DFT results

zinc-blende InP (F-43m), Fe on In's site, charge -1, spin 2, about D2d symmetry, nucleus: In with 4 P at 2.56 Å, 8.34 Å from the atom with the most spin, mean of 8 alike | HSE06 | spin-up minus spin-down electron count in the atom's Voronoi cell: 0.001 electrons
an O dangling bond (backed by one Si) near the interface of amorphous SiO2 on monolayer MoS2, 2.4 Å into the amorphous SiO2 from interface 2, total charge 0, reaction: O-H → bare O + H on a nearby anion | r2SCAN+rVV10 + transition-state theory with a kT/h prefactor (remark: one path at one site in one model; not checked against measurements) | common logarithm of the forward rate coefficient in s⁻¹, with zero-point correction, at 125 °C: -16.6 | common logarithm of the forward rate coefficient in s⁻¹, with zero-point correction, at 400 °C: -4.3 | common logarithm of the zero-point-corrected back-reaction rate in s⁻¹ at 125 °C: 10.7 | common logarithm of the zero-point-corrected back-reaction rate in s⁻¹ at 400 °C: 11.8
β-trisilicon tetranitride, iron on the silicon site (FeSi), most stable geometry for each charge state | r2SCAN (remark: the supercell may bias an open shell's anisotropy; not checked against measurements) | lowest eigenvalue of the elastic dipole tensor in charge state -1, with the Fermi level at the VBM (positive for lattice expansion): 9.2 eV | intermediate principal component of the defect elastic dipole in charge state -1, Fermi energy at the valence-band maximum, positive for a defect that expands the host: 13.3 eV | maximum principal elastic dipole, charge -1, EF − E_VBM = 0 (positive for expansion): 14.5 eV
one S atom on free-standing graphene with a divacancy whose 4 rim atoms are replaced by N | r2SCAN+rVV10 (remark: r2SCAN+rVV10 missed the one such barrier measured; the atom falls into the opening, which then holds it; a hop in from further out wasn't calculated; leaving the opening costs more) | energy barrier for passing through the sheet from the landing site: 0.00 eV
ZrSiO4 (I41/amd), La on Zr's site next to P on Si's site, in its lowest form at each charge | HSE06 (remark: the supercell may bias an open shell's anisotropy; not checked against measurements) | lowest eigenvalue of the elastic dipole tensor in charge state +1, with the Fermi level at the VBM (positive for lattice expansion): 21.1 eV | intermediate principal component of the defect elastic dipole in charge state +1, Fermi energy at the valence-band maximum, positive for a defect that expands the host: 24.0 eV | maximum principal elastic dipole, charge +1, EF − E_VBM = 0 (positive for expansion): 25.0 eV
rutile TiO2 with 2 In for Ti and 1 O vacancy in 16 formula units, lowest arrangement found, stress-free, space group P1 | r2SCAN+rVV10 (remark: not checked against measurements; the rutile cell can't hold a distortion that may lower it) | In-site ECoN: 6 | maximum displacement d_max of In from its ideal site: 0.14 Å | maximum displacement d_max of O from its ideal site: 0.28 Å
wurtzite aluminium nitride (P6_3mc, No. 186), zirconium–vacancy complex (ZrAl–VN), charge -1, spin 1/2, about Cs symmetry, nucleus: N with 4 Al at 1.88 to 1.92 Å, 4.12 Å from the atom with the most spin, mean of 2 alike | PBEsol on HSE06 geometries | ¹⁴N isotropic hyperfine coupling constant: 3.24 MHz | dipolar hyperfine coupling T of ¹⁴N (A∥ = A_iso + 2T): 0.61 MHz | e²Qq/h (¹⁴N): -0.12 MHz | spin-up minus spin-down electron count in the atom's Voronoi cell: 0.012 electrons
clean TiN(100), C atom (in C4H10O3P; bonded to 2 H, C and P) of reacted BuPO3H2 (split into C4H10O3P (on Ti) and H (on Ti)), coverage 0.56 × 10¹⁴ cm⁻² | r2SCAN on r2SCAN+rVV10 geometries (remark: other products may be lower; the hole is probably overscreened in this small cell; a charge-transfer final state, so the main line may lie higher) | C Bader charge (core-hole state, incl. hole charge): -1.39 e | number of electrons gained by the adsorbate on core-hole formation from Bader analysis, which overestimates the charge transfer: 0.40
4H-SiC (P63mc), Sc on Si's site next to interstitial O, 4H polytype, charge 0, spin 1/2, on the quasi-cubic site of Si, about Cs symmetry, nucleus: O with 1 C at 1.36 Å, 1 Si at 1.66 Å and 1 Sc at 2.03 Å, part of the defect, 1.36 Å from the atom with the most spin | PBEsol on HSE06 geometries | ¹⁷O isotropic hyperfine coupling constant: -5.05 MHz | electron–nuclear dipolar coupling constant T for ¹⁷O (A∥ = A_iso + 2T): -11.9 MHz | quadrupolar coupling constant χ of oxygen-17: 8.29 MHz | spin-up minus spin-down electron count in the atom's Voronoi cell: 0.075 electrons
molybdenum (Im-3m, No. 229), defect pair of silicon and off-center fluorine, each replacing one molybdenum atom,, supercell, N_sites = 108 | r2SCAN (remark: this method missed its lab check on indium's pairs in Cu and Ag; may include binding to the vacancy beside F) | Eb of the most stable configuration found (Eb > 0 for attraction): 0.322 eV
α-cristobalite SiO2(101) with 4.9 single silanols per nm², etch step (*O)TiF3 + H2O(g) → *OH + TiF3(OH)(g) (H2O breaking the last Ti-O back bond; once the site has reacted with 2 HF; Ti in place of the reacting Si atom; the site also has a dative bond to *OH), 1.63 nm² cell | HSE06-D3(BJ)//r2SCAN+rVV10 | theoretical band gap of the thin slab before the reaction step, including surface states: 5.86 eV | highest occupied orbital energy of the initial slab on the absolute vacuum scale: -9.14 eV | lowest unoccupied orbital energy of the initial slab on the absolute vacuum scale: -3.28 eV | theoretical band gap Eg of the thin slab after reaction (surface states included, any gas-phase product removed): 7.55 eV | highest occupied energy level of the slab relative to vacuum after the reaction step and removal of any gaseous product: -9.04 eV | E_LUMO − E_vac of the slab (after the step, any gaseous product desorbed): -1.49 eV
aqueous cleavage of the Si-N bond of SiCl(OH)2-NHSiH3 (a cluster model of nitride with leftover Cl) by H2PO4⁻, with 3 extra explicit water molecules and 1 M etchant, via an associative route | B3LYP-D4/C-PCM (remark: this method missed its lab check; ωB97M-V's Si-N barriers are far below those from measured etch rates) | rise in G at 25 °C evaluated between the same two points as the ωB97M-V barrier: 14.7 kJ mol⁻¹